Simulation summary

α-quartz SiO2(0001) with 9.7 OH per nm², all in geminal Si(OH)2 pairs, etch step (*O)2Si(OH)2 + HF(g) + HF(g) → (*O)SiF(OH)2 + *OH + HF(g) (HF breaking the Si-O back bond, with a second HF as the proton's relay), 1.44 nm² supercell by RPBE//r²SCAN+rVV10 (remark: not checked against measurements) -> co-adsorption energy of both molecules before reaction (negative if bound) -0.60 eV, reaction energy (from the separated reactants to the separated products) 0.70 eV, reaction energy (from the separated reactants to the separated products, at the best site found) 0.07 eV, reaction energy (from the separated reactants to the adsorbed products, before desorption) 0.69 eV